Compound, Space group, System, Functional, Remark, "lg D of the migrating defect, D in cm² s⁻¹, 300 °C"
NiSi2, "Fm-3m, No. 225", V_Ni-V_Si divacancy, r2SCAN + transition-state theory with r2SCAN vibrations, "this method missed its lab check on diffusion in compounds; an unusually large prefactor, for which the harmonic approximation is untested", -15.2